When an ordered monolayer of the alcohol C10H5F17O (R-OH → RO* + ½ H2, R = 1H,1H,2H,2H-perfluorodecyl) on (100) face of bare copper (molecular coverage 2.25 nm⁻², 1 per periodic cell) is calculated with BEEF-vdW on rev-vdW-DF2 geometries (remark: not checked against measurements), the monolayer formation energy per molecule from the uncoated substrate and the vapor (negative values favorable) is -0.91 eV and the work function of the unfunctionalized surface is 4.73 eV.
When Au on Si's site next to interstitial C in diamond cubic Si [Fd-3m] (net spin 1 μB at charge 0 and 0 μB at charge -1) is calculated with DD-r2SCAN (remark: the spin is unsure; the same atoms are lower as another defect; may be a broken-symmetry spin state; such barriers missed their lab check, and real ones can be far lower), the electron capture barrier from Marcus theory (initial charge state 0) is 0.77 eV.
We ran PBE0-D3(BJ)/SMD//B3LYP-D4 with no outer waters on the aqueous conversion of [Ga(C2H3N3)2(OH)(H2O)3]²⁺ (octahedral, singlet, ligand bound by 2 ring N, protonated at ring N ×2) to [Ga(C2H3N3)2(OH)(H2O)2]²⁺ (trigonal bipyramidal, singlet, ligand bound by 2 ring N, protonated at ring N ×2) (balanced by liquid water; ligand, in any protonation state: 1,2,4-triazole) (remark: not checked against measurements) and found that its standard free energy change ΔG° at 25 °C is 5.0 kJ/mol.
When the dissociation of adsorbed SiCl3I into adsorbed SiCl3 and I on the Co/Si-terminated CoSi2(110) surface is calculated with harmonic transition-state theory on r2SCAN+rVV10//rev-vdW-DF2 (remark: the same calculation in rev-vdW-DF2 missed its lab check on barriers), the base-10 logarithm of the forward reaction rate constant in s⁻¹ at 200 °C is 7.7, the base-10 logarithm of the forward reaction rate constant in s⁻¹ at 300 °C is 8.5, the base-10 logarithm of the forward reaction rate constant in s⁻¹ at 400 °C is 9.1, the log10 of the reverse rate constant in s⁻¹ at 300 °C, per site at unit coverages is -4.3 and the log10 of the reactive sticking probability at 300 °C is -1.6.
When an O vacancy with added N (charge +5; 2.1 Å into the amorphous InGaZnO4 from the interface; nearest its centre are N at 0.0 Å, O at 1.2 Å and O at 1.3 Å) in a stack of a-SiO2-coated a-InGaZnO4 is calculated with PBEsol on HSE06 geometries (remark: atoms' shifts narrowly missed their lab check; one small model of the interface; includes a wider rearrangement of the stack; an unsure alignment; atoms move off their sites; the passivant doesn't stay bonded at the defect), the defect-induced Zn 2p BE shift in the initial-state approximation (one atom, 3.6 Å from the defect center) is 0.86 eV, the defect-induced initial-state O 1s binding-energy shift for one atom 3.7 Å from the defect center (lower-valued of 2 site types at that distance) is 0.98 eV, the initial-state O 1s BE shift due to the defect for the atom with the higher of 2 distinct values 3.7 Å from its center is 2.45 eV and the defect-induced Ga 2p BE shift in the initial-state approximation (one atom, 3.8 Å from the defect center) is 0.48 eV.
When the gas-phase dissociative ionization e⁻ + BCl2(dmp) → BCl(dmp) + Cl⁺ + 2 e⁻ (dmp: 3-dimethylaminopropyl) is calculated with CCSD(T)//ωB97X-D3(BJ) (remark: not checked against measurements), the 0 K thermochemical threshold energy is 17.97 eV.
When the reaction N2H4(g) → NH2* + NH2* (dissociative adsorption; NH2 goes to the Al atom and NH2 to the N atom) at two top atoms that face each other across a trough (bare Al and bare N) on clean (10-10)-oriented AlN surface (in-plane supercell area of 1.23 nm²) is calculated with HSE06-D3(BJ)//r2SCAN+rVV10 (remark: not checked against measurements), the energy of adsorption of the unreacted species (exothermic taken as negative) is -2.70 eV and the E_rxn of the product vs. separated reactants is -2.16 eV.
When a ferroelectric Pca2_1 ZrO2(001) film sandwiched between W(110) electrodes under short-circuit conditions (8 cation planes thick, bcc W strained to fit the film, abrupt single-domain model, polarization counted from cubic fluorite, with 1/2 O added and 1/2 H added for each outermost cation at its top interface, polarized toward the top interface) is calculated with LDA on r2SCAN+rVV10 geometries (remark: not checked against measurements; includes any change in the interface's reconstruction), the energy of OH addition to the stoichiometric interface with respect to O2 and H2 at 0 K, uncorrected is -4.92 eV per OH added.
We ran CCSD(T)//ωB97X-D3(BJ) on the gas-phase dissociative electron attachment e⁻ + GeEt2Cl2 → GeEtCl2 + C2H5⁻ (remark: not checked against measurements) and found that its 0 K thermochemical threshold energy is 3.54 eV.
We ran DD-PBE0 on HSE06 geometries on the Mg_B–Mg_B center in cubic BN [F-43m] (defect charge -1, electron spin 1/2, point symmetry close to C_2v) and found that its total spin population on the B atoms is -0.02 electrons, its total spin population on the Mg atoms is 0.03 electrons and its total spin population on the N atoms is 0.99 electrons.
When F_i defect in amorphous In-Ga oxide, cation ratio In:Ga = 3:1 (per-site values, averaged) is calculated with HSE06 (relaxed in HSE06) + transition-state theory with r2SCAN prefactors (remark: a learned potential made the glass; not checked against measurements; a lower hop is often missed; one hop doesn't show how mobile it is), the log₁₀ of the minimum-barrier F site-to-site hop rate (per s), charge -1, at 100 °C is 0.1, the log₁₀ of the minimum-barrier F site-to-site hop rate (per s), charge -1, at 250 °C is 3.7 and the log₁₀ of the minimum-barrier F site-to-site hop rate (per s), charge -1, at 400 °C is 5.7.
We ran r2SCAN ΔSCF on r2SCAN+rVV10 geometries on an N atom (bonded to N) of intact adsorbed N2O on fluorinated monoclinic HfO2(001), with 7.6 bridging F per nm² (coverage 0.95 per nm²) (remark: its lab check passed, but had no case like this; one of several forms of this termination; the surface is metastable, as it has a lower form; less sure, as electrons probably drifted into a level that the hole pulls down) and found that its N 1s binding energy (referenced to the vacuum level of the adsorbate-free surface, calibrated to one measured line) is 408.11 eV.
When an O atom (bonded to 1 Si at 1.59 Å and 1 Hf at 2.01 Å with an angle of 160°; 0.1 Å into the amorphous HfO2 from the SiO2/HfO2 interface nearest the channel's lower face) in a stack of HfO2/SiO2 bilayer on (001)-oriented Si0.5Ge0.5 epitaxially strained to the Si lattice is calculated with HSE06 (remark: one small model of the interface; the alloy is an ordered stand-in), the IAO partial charge on O in the ground state is -0.87 e.
We ran rev-vdW-DF2 on Ta(CH3O)5(NH)/ε-TaN(10-11) (N-terminated surface) and found that its net charge of the adsorbed species by Bader analysis is -1.45 e, its ΔΦ_ads at an area of 1.96 nm² per adsorbate is -0.53 eV and its highest adsorbate normal-mode frequency (harmonic approximation) is 3310 cm⁻¹.
We ran RPBE on rescaled r2SCAN geometries on Cl_i in tetragonal RuO2 [P4_2/mnm] (ground-state site, kick-out geometry with Cl on the O site, Cl neighbors: 3 Ru and 8 O, matrix O shifted off-lattice, Cl source: HCl, by-product: H2) (remark: not checked against measurements; run without spin, though r2SCAN would give the crystal moments) and found that its dissolution energy neglecting zero-point vibrations is 6.21 eV and its heat of solution with the ZPE correction calculated in r2SCAN is 6.22 eV.
When the gas-phase dissociative electron attachment e⁻ + Zr(OMe)4(SMe2) → Zr(OMe)3(SMe2)⁻ (as loosely held pieces) + OCH3 is calculated with PBE0-D3(BJ)//ωB97X-D3(BJ) (remark: not checked against measurements), the 0 K thermochemical threshold energy is 4.53 eV.
When an O atom (bonded to 3 Ga; 2.84 Å from the defect) at interstitial H (charge -1; as a hydroxyl; nearest metals Zn at 2.4 Å, Ga at 2.5 Å, Ga at 2.6 Å, Zn at 2.6 Å and Ga at 2.9 Å) in a-Ga-Zn-O (cation ratio Ga:Zn = 1:1) is calculated with HSE06 on r2SCAN geometries (remark: such values missed their lab check; a learned potential made the glass; metals trap two of the electrons), the C_Q(¹⁷O) is 6.13 MHz.
When a C atom (in C3H9Si; bonded to 3 H and Si; one of 3 alike) of reacted SiHMe3 (split into C3H9Si (on O) and H (on Zn)) on hydroxylated (0001) surface of wurtzite ZnO with 5.6 bridging OH groups per nm² (adsorbed at an areal density of 0.92/nm²) is calculated with r2SCAN on r2SCAN+rVV10 geometries (remark: the slab has an unscreened polarization field; other products may be lower), the ground-state Bader charge of C is -0.71 e, the net Bader charge of the core-ionized carbon atom, core-hole charge included is -1.38 e, the screening electrons gained by the adsorbate with the core hole (Bader count, which overstates charge transfer) is 0.09 and the difference between the highest and lowest initial-state C 1s shifts of like atoms is 0.11 eV.
When HCl(ads) → Cl(ads) + H(ads) on Mo(321) with 7.2 Cl atoms per nm² preadsorbed (in-plane cell area 1.11 nm²) is calculated with RPBE//rev-vdW-DF2 (remark: the saddle has no imaginary mode on a rigid slab; the saddle is mainly another motion than the bond's breaking), the activation energy of the reverse reaction from the separately adsorbed products is 1.65 eV.
When the ligand transfer F* + AlCl(CH3)2 → CH3* + AlFCl(CH3), which hands CH3 to the added Ga atom (originally bonded to 6 F) on GaF3(01-12) with one added GaF3 unit (2.01 nm² cell) is calculated with r2SCAN+rVV10 (remark: not checked against measurements), the ΔE_min of the bound states found relative to the separated reactants is -3.74 eV and the E(separated products) − E(most strongly bound state found) is 2.28 eV.
We ran r2SCAN+rVV10 on an unsupported (100) nanosheet comprising 6 cationic layers of orthorhombic Pca21-ZrO2 (clean 1×2 slab, polar direction c, 1 V_O and 1 substitutional Sr on Zr sites per 51 Å² cell, dopants in cation layer 2 (surface = 1)) (remark: not checked against measurements; includes a move of the O vacancy to the surface) and found that its average bond-vector distortion on doping, cation layer 1 counted from the dopant side is 0.58 Å, its average bond-vector distortion on doping, cation layer 2 counted from the dopant side is 0.43 Å, its average bond-vector distortion on doping, cation layer 3 counted from the dopant side is 0.18 Å, its average bond-vector distortion on doping, cation layer 4 counted from the dopant side is 0.04 Å, its average bond-vector distortion on doping, cation layer 5 counted from the dopant side is 0.02 Å and its average bond-vector distortion on doping, cation layer 6 counted from the dopant side is 0.02 Å.
When a P atom (bonded to 4 Ta of the surface) of reacted PH3 (split into P (on Ta) and 3 × H (on Ta)) on clean (110) surface of tantalum (adsorbed at an areal density of 0.81/nm²) is calculated with PBEsol ΔSCF on r2SCAN+rVV10 geometries (remark: not checked against measurements; other products may be lower), the work-function-corrected P 2p3/2 binding energy shift vs. P with 3 bonded H neighbours in PH3 vapour (Φ of the adsorbate-free surface added) is -4.33 eV.
When interfacial Ni in the Ir(111)/Si3N4(0001) coincidence interface (beta polymorph of Si3N4) (on the most strongly compressed Ir site, 1.60 nm²/solute, 25:3 matched surface cells, rotated 30°, Si3N4 strained by 3.2%/3.2%) is calculated with r2SCAN (remark: not checked against measurements; an idealized interface, with no sites tried inside the Si3N4), the ΔE_seg (bulk Ir substitutional reference, negative = exothermic segregation) is -0.52 eV.
When the transition state for O penetration into the Rh(100) surface (O at 1.7 at./nm², between its strongest binding sites 0 to 2.15 Å and 2.15 to 4.3 Å under the surface) is calculated with rev-vdW-DF2 (remark: the saddle leads to a state with a displaced host atom), the smaller of the two oxygen normal-mode frequencies transverse to the reaction path with the host immobilized is 338 cm⁻¹ and the ν⊥(O) (higher of two modes perpendicular to the path, fixed host) is 363 cm⁻¹.